DFT results

DFT-LDA run on cubic Ni3Li [Pm-3m, no. 221] (remark: doubtful: it includes the strain energy of another functional's geometry) finished: enthalpy of formation = 0.06 eV/atom
SevenNet-0 (machine-learned potential) run on HfTi2N [Cmc21] finished: enthalpy of formation = -1.04 eV/atom